Calculated properties

compound; space group; system; method; remark; result; observed
zinc-blende gallium phosphide; F-43m; Ge substituting for Ga, charge +1, no free-carrier scattering, 1e20 defects/cm³; HSE06 (partly with r²SCAN force constants) + T-matrix and Boltzmann transport; the same calculation in r2SCAN missed its lab check on dopants that give free carriers; lattice thermal conductivity κ_L at 300 K in the mass-only approximation for defect scattering 114 W/mK; -
beta-gallium oxide; C2/m; axes b < c < a; r²SCAN + Boltzmann transport (3- and 4-phonon and isotope scattering); not checked against measurements; "κ_L along a at 300 K 14.3 W/mK; lattice thermal conductivity along the b axis at 300 K 23.4 W/mK; lattice contribution to the thermal conductivity normal to both the a and b axes at 300 K 18.5 W/mK"; thermal conductivity 0.2 W/(cm K) (β)